Within r2SCAN+rVV10, the 2×1-reconstructed Si0.5Ge0.5(100) surface, one H on each dimer atom, after it has adsorbed 2.4 HCl per nm² (1.23 nm² supercell) (remark: a rebuilt layer, which a real surface needn't reach; from a provisional projection; one random arrangement of the alloy) is found to have an average ICOHP of the intact Si–Ge back bonds before surface modification (lifted surface Si bonded to 3 added Cl) of -4.98 eV and a mean ICOHP of unbroken Si–Ge backbonds after surface modification (lifted surface Si bound to 3 added Cl) of -5.73 eV.
A C atom (bonded to H and 2 C; one of 5 alike) of intact adsorbed PhSH on pristine Cu(111) (θ = 1.14 nm⁻²) was studied in r2SCAN ΔSCF on r2SCAN+rVV10 geometries (remark: not checked against measurements), where its core-level C 1s binding-energy shift (relative to C bonded to H and 2 C in gaseous PhSH, 1.39 and 1.39 Å from its heavy neighbours, after adding the adsorbate-free surface's work function) equals -0.94 eV, its initial-state part of the C 1s shift (relative to C bonded to H and 2 C in gaseous PhSH, 1.39 and 1.39 Å from its heavy neighbours, after adding the adsorbate-free surface's work function) equals 1.41 eV and its final-state (screening) part of the C 1s shift (relative to C bonded to H and 2 C in gaseous PhSH, 1.39 and 1.39 Å from its heavy neighbours, after adding the adsorbate-free surface's work function) equals -2.35 eV.
The reaction O-AlMe2* + H2O → O-AlMe(OH)* + CH4 (co-reactant's ligand exchange; following O-H* + AlMe3 → O-AlMe2* + CH4; the grafted Al is bonded to one O and one OH of the surface) on amorphous InGaZnO4 with 6.9 OH/nm² (1.16 nm² supercell) was studied in rev-vdW-DF2//r2SCAN+rVV10 (remark: not checked against measurements; one patch of a glass that a learned potential made; other bonds change too), where its reaction energy after desorption of the gaseous product, relative to the separated reactants equals -0.82 eV, its reaction energy from separated reactants to adsorbed products, before desorption equals -0.95 eV and its desorption energy of the gas-phase product equals 0.13 eV.
Within r2SCAN+rVV10//rev-vdW-DF2, the elementary step CH2C(C)O* + * → CHC(C)O* + H* on Mo(321) (remark: not checked against measurements) is found to have a Δ_rE for separately adsorbed species of -0.56 eV.
the gas-phase ion-pair formation e⁻ + AuMe3 → AuMe2⁻ + CH3⁺ + e⁻ was studied in r2SCAN-D4//ωB97X-D3(BJ) (remark: not checked against measurements), where its 0 K thermochemical limit for the reaction equals 9.28 eV.
The etch reaction YF3(s) + 3 Hhfac(g) → Y(hfac)3(g) + 3 HF(g) of bulk solid YF3 [Pnma] was studied in rev-vdW-DF2//r2SCAN+rVV10 (remark: only r2SCAN+rVV10 has a lab check's verdict), where its overall reaction energy per atom removed equals 2.56 eV.
the aqueous cleavage of the Si-O bond of Si(OH)2-O in the ring Si(OH)2O(Si(OH)2O) (a cluster model of strained SiO2) by F⁻ (with 3 extra explicit water molecules and 1 M etchant, via an associative route) was studied in DLPNO-CCSD(T)/CBS//B3LYP-D4 plus ωB97M-V/SMD solvation (remark: this method missed its lab check), where its overall free-energy barrier ΔG‡ (25 °C, largest climb from the reactants or any earlier minimum) equals 26.6 kJ mol⁻¹ and its log10 of the reaction rate per bond in 1/s from the Eyring equation at 25 °C with 1 M etchant equals 8.1.
rutile TiO2 with 1 Ti replaced by Ga and 1 by Sb in a supercell of 8 formula units (Imm2 symmetry, lowest in energy of the configurations tested, relaxed at zero stress, axes as in ideal rutile (a ≤ b)) was studied in PBEsol on r2SCAN+rVV10 geometries (remark: this method missed its lab check), where its optical dielectric constant along the a axis equals 6.34, its electronic dielectric constant ε_∞ along b equals 6.34 and its high-frequency dielectric constant along c equals 7.41.